Calculated properties

Within r2SCAN with half a core hole, an O atom (neighbours Ga at 1.82 Å (which has 4 O), In at 2.06 Å (5 O), In at 2.12 Å (6 O)) in amorphous In-Ga mixed oxide with a molar In-to-Ga ratio of 1:2 (quenched structure 6, no defects, broadening of 1 eV, energy axis shifted so the ZnO peak matches experiment) (remark: such values missed their lab check; a learned potential made the glass) is found to have an O K-edge onset energy (σ = 0.25 Mb) of 532.12 eV, a normalized first moment of the O K-edge XAS spectrum over 528–548 eV of 538.79 eV, an oxygen K-edge absorption peak energy (1st of 2 peaks) of 535.4 eV and an O K-edge photoabsorption peak location (no. 2 of 2) of 538.6 eV.
the wet-chemical oxidation of silicon by an aqueous NH3/H2O2 mixture as modeled at the Si-Si bond of the SiH2F-SiH3 cluster (nonconcerted oxidation, 3 additional explicit H₂O, 1 M preformed etchant complex) was studied in PBE0-D3(BJ)/SMD//B3LYP-D4 (remark: this method missed its lab check), where its Gibbs free energy barrier at 25 °C (largest rise from the reactants or any preceding minimum) equals 23.8 kJ mol⁻¹ and its base-10 logarithm of the per-bond Eyring rate in s⁻¹ at 25 °C and a pre-associated etchant concentration of 1 mol L⁻¹ equals 8.6.
Within LDA, magnesium and molybdenum co-doped tetragonal-phase ZrO2 (P42/nmc), at 6.25% and 6.25% of cation sites, respectively (fully relaxed, single Zr28Mg2Mo2O64 SQS) (remark: not checked against measurements) is found to have a pseudocubic lattice parameter, shortest axis of 5.025 Å, an intermediate-length cell edge in the pseudocubic setting of 5.048 Å and a longest pseudocubic lattice constant of 5.123 Å.
Within r2SCAN with half a core hole, an O atom (neighbours In at 2.08 Å (which has 5 O), In at 2.10 Å (6 O), In at 2.13 Å (5 O); 2.38 Å from the defect) at an O vacancy (charge +2; the missing O was bonded to 3 In and 1 Ga; nearest metals In at 2.1 Å, Ga at 2.2 Å, In at 2.3 Å, In at 2.6 Å and Ga at 3.4 Å) in amorphous In-Ga mixed oxide with a molar In-to-Ga ratio of 1:1 (1 eV broadening applied, energy calibrant: measured ZnO peak) (remark: such values missed their lab check; a learned potential made the glass) is found to have an O K-edge onset energy (σ = 0.25 Mb) of 531.03 eV, a normalized first moment of the O K-edge XAS spectrum over 528–548 eV of 538.82 eV, an oxygen K-edge absorption peak energy (1st of 3 peaks) of 532.8 eV, an O K-edge photoabsorption peak location (no. 2 of 3) of 538.8 eV and a position of the 3rd of 3 oxygen K-edge X-ray absorption peaks of 546.1 eV.